[DFT-r2SCAN] Ca2CoNiN2 (Pmmm), neutral N vacancy (next to 2 Ni), 24-atom cell, chemical potentials of the pure elements: defect formation energy = 3.1 eV